According to r2SCAN+D3(BJ), rhombohedral Ga₃Al₂N₄P (space group R3m) (biaxially strained by +0.5% in the (101̄0) plane) has a mean atomic volume of 12.4 Å3/atom.

At the MACE-MPA-0 (machine-learned potential) level, orthorhombic Nb₅Mo (space group Cmmm) (uniaxial strain ∥ [010]: -3.6%) shows a mean atomic volume of 17.7 Å3/atom.

At the HSE level, hexagonal Mg₅ZnO₆ (space group P6̄m2) shows a mean atomic volume of 11.1 Å3/atom.

At the DFT-LDA level, hexagonal NaBrF₂ (space group P6₃/mmc) (remark: doubtful) shows a static k value of 5.7.